Calculated properties

At the r²SCAN ΔSCF on r²SCAN+rVV10 geometries level, a Si atom (bonded to H and 3 N) of intact adsorbed SiH(NMe2)3 on bare C54-TiSi2(001) (coverage 0.64 per nm²) (remark: not checked against measurements; the thin slab distorts; the surface is metastable, as it has a lower form; the hole is probably overscreened in this small cell) shows a core-level Si 2p3/2 binding-energy shift (relative to Si bonded to H and 3 N in gaseous SiH(NMe2)3, after adding the adsorbate-free surface's work function) of -0.37 eV and a final-state (screening) part of the Si 2p3/2 shift (relative to Si bonded to H and 3 N in gaseous SiH(NMe2)3, after adding the adsorbate-free surface's work function) of -1.73 eV. According to BEEF-vdW on rev-vdW-DF2 geometries, an ordered monolayer of the amine C18H39N (R-NH2 → RNH2*, R = octadecyl) on bare (0001)-oriented titanium surface (3.85 molecules/nm², 2 per cell) (remark: not checked against measurements; r2SCAN+rVV10's magnetism here may be an artefact; without spin, though the layer may be magnetic) has a reaction energy per molecule (from the uncoated surface and the gas, negative if favourable) of -1.99 eV. At the DFT (r2SCAN) level, Ni substituting for Ti in rutile titania (M_tot = 0 μ_B at q = 0, M_tot = 1 μ_B at q = -1) (remark: the same atoms are lower as another defect; the spin is unsure; depends on the cell's size) shows a mass-weighted displacement ΔQ between the charge states (0/-1) of 2.18 amu^½ Å and a largest displacement of an atom between the charge states (0/-1) of 0.13 Å. At the r²SCAN+rVV10//rev-vdW-DF2 level, the surface reaction SiH3CH3(ads) → SiH2CH3(ads) + H(ads) on Ni/Si-terminated NiSi(111) initially covered with PF3 at 2.6 per nm² (slab area 1.16 × 10⁻¹⁴ cm² per cell) (remark: the same calculation in rev-vdW-DF2 missed its lab check on clean surfaces' barriers) shows an activation barrier from the adsorbed reactant of 0.33 eV, an energy of the transition state relative to the gas-phase reactant of -0.10 eV and an energy of the transition state less that on the clean surface, both relative to the gas of 0.20 eV. According to DFT (PBEsol), a single Mg adatom at a densely packed step edge of Rh(100) (remark: the same calculation in r2SCAN+rVV10 missed its lab check on metal adatoms) has an adsorption energy at the step's foot, from the free atom (negative if bound) of -3.615 eV. At the binary-encounter-Bethe (BEB) theory on G0W0 levels//ωB97X-D3(BJ) level, gaseous HfH2F2 (name: difluorodihydridohafnium) (remark: not checked against measurements) shows a peak total electron-impact ionization cross section of 7.23 Å² and an electron energy at the peak of the ionization cross section of 89 eV. At the DFT (r2SCAN) level, a Ga atom (with a share of the trapped electrons; neighbours O at 1.87, 1.94 and 1.95 Å; nearest metal Ga at 2.46 Å; 1.35 Å from the defect) at an O vacancy (charge 0; the missing O was bonded to 3 Ga; nearest metals Ga at 1.4 Å, Ga at 1.7 Å, Ga at 2.0 Å, Ga at 3.3 Å and Ga at 3.7 Å) in a-InGaZnO (In:Ga:Zn = 1:4:1) (remark: such values missed their lab check; a learned potential made the glass; includes a lasting rearrangement of the glass) shows a quadrupole coupling C_Q of ⁷¹Ga of -26.9 MHz and a field-gradient asymmetry η of 0.30. According to ωB97M-V//r²SCAN+rVV10, SiF4 on freestanding 1L-WS2 (0.72 intact molecules per nm²) (remark: not checked against measurements) has an adsorption energy (negative if bound) of -0.27 eV. According to DFT (PBEsol), F randomly substituted for Si in nickel disilicide (NiSi2) in Fm-3m (c = 2.9/100 per lattice site, or 4% relative to Si sites only) (remark: many defects may have changed form on relaxing; not fully relaxed) has a density of 4.83 g/cm³ and a volume change from the perfect crystal with as many sites (uncertain by 0.5 points or more) of 0.1 %. At the PBE0-D3(BJ)//ωB97X-D3(BJ) level, the reactant complex of the gas-phase protolysis BBr3 + (CH3)3CNH2 → BBr2NHC(CH3)3 + HBr (singlet) (remark: not checked against measurements) shows an enthalpy at 298 K relative to the separated reactants of -125.1 kJ/mol. According to DD-r²SCAN, C substituting for O neighboring a vacant O site in monoclinic hafnium dioxide (first O site 4-coordinate by Hf, mean 2.20 Å, second O site 3-coordinate by Hf, mean 2.08 Å, spin-only moments 0 μB (charge +2) and 1 μB (charge +1), charge +2 in a higher-lying local minimum) (remark: one charge is never the lowest (negative U); a lower electronic state was found; the host also self-traps holes; such values missed their lab check) has a vertical emission energy if radiative (hole capture at charge +1) of 0.65 eV and a vertical photoionization energy (hole release from charge +2) of 5.61 eV. According to optB88-vdW//rev-vdW-DF2, SiHI2 on Cl-precovered (7.2 Cl/nm²) Ru/Si-terminated CsCl-type RuSi(110) (slab area 0.97 × 10⁻¹⁴ cm² per cell) (remark: the same calculation in rev-vdW-DF2 missed its lab check on clean surfaces; the layer rearranges into a higher form than its reference, and a lower one may exist) has a formation energy (against HI(g), SiH4(g) and H2(g)) of -2.03 eV and a change in adsorption energy from the clean surface (positive if weaker) of 1.42 eV. According to rev-vdW-DF2, the reaction NH* + O* → OH* + N* on Hf/N-terminated HfN(100) has a N-H distance in the transition state (breaking bond) of 1.41 Å, a H-O distance in the transition state (forming bond) of 1.21 Å, a magnitude of the transition state's imaginary frequency (rigid slab) of 1279 cm-1, a net Bader charge on the adsorbate in the transition state of -2.08 e and a zero-point correction to the forward barrier of -0.10 eV. According to rev-vdW-DF2, PtCl2(CO)2* → PtCl(CO)2* + Cl* on Si-terminated PtSi(011) (b < a < c) with 5.7 I nm⁻² preadsorbed (slab area 1.58 × 10⁻¹⁴ cm² per cell) (remark: this method missed its lab check on clean surfaces' barriers; the barrier may be far too high, as the top wasn't joined to the reactant; any barrier to entering the layer is left out; no saddle, as the path falls straight to the products) has an energy of the proposed path's top relative to the gas-phase reactant of 0.18 eV. At the G0W0@ωB97X-D3(BJ)//ωB97X-D3(BJ) level, gaseous InCl2(NC4H8) (name: dichloro(pyrrolidino)indium) shows a binding energy of occupied level 1 (counted from the highest, with levels of like energy grouped) of 8.8 eV. According to HSE06 ΔSCF on r²SCAN geometries, an O atom (of a hydroxyl; neighbours Ga at 1.87 Å (which has 5 O), Ga at 2.14 Å (5 O); H at 0.971 Å; 0.97 Å from the defect) at interstitial H (charge -1; as a hydroxyl; nearest metals Ga at 2.3 Å, Ga at 2.8 Å, Ga at 2.8 Å, Ga at 2.8 Å and Ga at 3.2 Å) in amorphous ternary oxide containing indium and gallium in a mole ratio of 1 to 5 (remark: a learned potential made the glass; the structure isn't a minimum in HSE06; metals trap two of the electrons, and in HSE06 such forms are almost never as stable as charge +1; without the cell's charged background, about 0.2 eV higher per unit of positive charge) has a core-level O 1s binding-energy shift (relative to its element's mean in the defect-free film) of 1.03 eV. At the harmonic transition-state theory on RPBE//rev-vdW-DF2 level, the reaction CH3CH(CH3)OH* → CH3CH(CH3)O* + H* on Ru(0001) precovered with 1.3 cod per nm² (1.59 nm² cell, cod: 1,5-cyclooctadiene) (remark: any barrier to entering the layer is left out; may be too fast, as any rise to the separated fragments isn't counted) shows a log10 of the reaction probability per collision from the gas (300 °C, if the layer doesn't block it) of -9.9. At the LAK on r²SCAN geometries level, crystalline GaP (F-43m) containing 6.25 Te_P impurities per hundred P sites (1.5×10²¹ cm⁻³) (periodic dopants in the neutral charge state, lattice vectors of the r2SCAN-relaxed undoped host, spin-orbit effects omitted) (remark: the same calculation in HSE06 missed its lab check) shows a computed change in the band gap on doping (between the host-like band edges) of -0.097 eV. At the HSE06 ΔSCF on r²SCAN geometries level, a hydroxyl's O at interstitial H (charge +1) in amorphous ternary oxide containing indium and zinc in a mole ratio of 1 to 3 (remark: a learned potential made the glass; some sites include a lasting rearrangement of the glass) shows a scatter (1σ) of the core-level O 1s binding-energy shift (over 31 sites) of 0.44 eV. At the rev-vdW-DF2 level, the band of the antisymmetric Hf-O stretch of O bonded to C and Hf (one mode per cell) at the reacting site after the step O-Hf(OMe)3* → O-HfH(OMe)2* + H2C=O (earlier: Hf(OMe)4 monomer binds at O-H and loses OMe as MeOH) on SiO2(101) (α-cristobalite, 4.9 single silanols/nm²) (computational cell 1.6 nm² in area) (remark: such values missed their lab check in r2SCAN+rVV10; the product may have lower forms; less sure, as it couples to atoms that were held) shows a harmonic wavenumber of 450 cm-1. According to r²SCAN+rVV10, a slab model of the orthorhombic Pca21 HfO2 (111) surface (free-standing, 6 cation layers) (polar axis c, OH⁻ and H⁺ added on the positive and negative faces (1 × each), co-doped 2 Y for Hf and 1 O vacancy per 45 Å² cell, dopants in the negative face's top cation layer) (remark: not checked against measurements; includes a lasting rearrangement of the host; sensitive to the arrangement of H) has a change on doping in the vacuum-level step (polarization's positive face minus polarization's negative face) of 1.00 eV. At the r²SCAN+rVV10 on r²SCAN geometries level, an extra Ru atom in amorphous SrTiO3 (charge 0, mean over cells) (remark: not checked against measurements; a learned potential made the glass; a lower path may be missing) shows a barrier to migrate 10 Å from its lowest site of 2.87 eV. At the G₀W₀@r²SCAN + r²SCAN relaxation energies level, a Ta interstitial defect in Al7BN8 in Cm (alloy with an ordered atomic arrangement) (remark: a lower state may be missing; spin-orbit coupling matters here, and is left out; less sure for a partly filled d or f shell; the host's gap may be too narrow; not converged with the cell's size; not checked against measurements) shows a transition level above valence band (0/-1) of 3.37 eV. At the hybrid DFT (HSE06) level, Cl substituting for O neighboring La substituting for Al in corundum (aluminium oxide) (charge 0, spin 1/2, about C1 symmetry, nucleus: Al with 5 O at 1.79 to 1.95 Å and 1 Cl at 2.25 Å, 3.4 Å from the atom with the most spin) (remark: this charge is never the stable one; the sign means little, as η is near 1) shows a quadrupole coupling eQVzz/h of ²⁷Al of -3.48 MHz and a field-gradient asymmetry η of 0.93. According to optB88-vdW//rev-vdW-DF2, MoOCl* dissociation to MoO* and Cl* on Mo/Si-terminated t-MoSi2(110) (remark: this method puts whole depositions too far uphill) has a reaction energy (each species adsorbed separately) of 1.23 eV. According to hybrid DFT (HSE06), Zr substituting for Al neighboring a native N interstitial in w-aluminium nitride (charge -1, spin 1/2, about C1 symmetry, nucleus: Al with 5 N at 1.89 to 1.97 Å, 1.89 Å from the atom with the most spin) (remark: this charge is never the stable one; the isotropic part lacks core polarization) has an isotropic ²⁷Al hyperfine coupling a of -30.8 MHz and an axial ²⁷Al hyperfine coupling b (A∥ = a + 2b) of 2.26 MHz. According to PBE0-D3(BJ)/SMD//B3LYP-D4, the aqueous cleavage of the Al-As bond of AlCl2(H2O)-AsH2 (a cluster model of AlAs) by OH⁻ (3 further explicit waters, etchant at 1 mol/L, hydrolysis) (remark: this method missed its lab check; includes the metal's uptake of water; the metal may hold too few waters) has a Gibbs energy of the reactant complex relative to the separated reactants (25 °C) of -77.2 kJ/mol, a Gibbs energy of the first transition state relative to the separated reactants (Al-As breaks, 25 °C) of -34.1 kJ/mol, a Gibbs energy of the intermediate relative to the separated reactants (with the bond broken and no new group other than water on the metal, 25 °C) of -64.1 kJ/mol and a Gibbs energy of the product complex relative to the separated reactants (25 °C) of -136.5 kJ/mol. According to transition-state theory on r²SCAN+rVV10, the etch step (*N)(*O)2Si(OH) + H2O(g) → (*O)2Si(OH)2 + *NH (H2O breaking the Si-N back bond) on amorphous Si2N2O with 1.7 NH2, 3.4 OH and 3.4 NH per nm² (at the Si that starts bonded to O at 1.62, O at 1.63, O at 1.63 and N at 1.71 Å, whose 1.71 Å bond breaks, 1.18 nm² cell) (remark: this method missed its lab check on barriers; a higher saddle may lie on the way; its edge-sharing tetrahedra may be unusually reactive; one patch of a glass that a learned potential made; one site of one small amorphous model; the surface is metastable, as it has a lower form) has a log10 of the rate of crossing the barrier in s⁻¹ (from the gas at 1 Torr, per free site, 250 °C) of -5.6, a log10 of the rate of crossing the barrier in s⁻¹ (from the gas at 1 Torr, per free site, 600 °C) of -2.5, a log10 of the rate constant of crossing the barrier in s⁻¹ (from the adsorbed state, 25 °C) of -15.2, a log10 of the rate constant of crossing the barrier in s⁻¹ (from the adsorbed state, 250 °C) of -3.1 and a log10 of the rate constant of crossing the barrier in s⁻¹ (from the adsorbed state, 600 °C) of 3.4. According to HSE06 on r²SCAN geometries, an O atom (bonded to 3 Ga at 1.78 to 1.92 Å) in amorphous ternary oxide containing gallium and zinc in a mole ratio of 5 to 1 (defect-free quenched configuration #5) (remark: such values missed their lab check; a learned potential made the glass) has a quadrupole coupling C_Q of ¹⁷O of 4.71 MHz. According to ωB97M-V/SMD//B3LYP-D4, the fourth transition state in the aqueous cleavage of the Si-Si bond of SiF2-Si on an edge of a ten-atom cage cut from silicon and capped with H, as on a (100) face (a cluster model of silicon) by acid hydrolysis with H3O⁺ (3 further explicit waters, etchant at 1 mol/L, associative path; at this point: H transfer) has an intrinsic atomic orbital charge on the central Si of 1.65 e and an intrinsic atomic orbital charge on the leaving Si of -0.32 e. At the HSE06 on r²SCAN geometries level, Ge replacing Si at a full screw dislocation in elemental silicon (Si) in Fd-3m (Burgers vector 1/2⟨110⟩, line along ⟨110⟩, core structure: glide set, reconstructed with a double period, one defect per 15.4 Å of line) (remark: not checked against measurements) shows a most stable charge state (at the core, Fermi level at mid-gap) of 0.00 e and a most stable charge state (in the bulk, Fermi level at mid-gap) of 0.00 e. At the r²SCAN + transition-state theory with a kT/h prefactor level, an As3≡Ga• dangling bond near the HfO2/GaAs(110) interface (1.0 Å into the GaAs from interface 1, the upper (110) face of GaAs against HfO2, total charge 0, reaction: Ga-H → bare Ga + H in a nearby bond) (remark: one path at one site in one model; the bonds that change differ from those named; not checked against measurements) shows a log10 of the zero-point-corrected forward rate per second (at 125 °C) of -8.1, a log10 of the zero-point-corrected forward rate per second (at 400 °C) of 0.7, a log10 of the zero-point-corrected reverse rate per second (at 125 °C) of 6.9 and a log10 of the zero-point-corrected reverse rate per second (at 400 °C) of 9.6.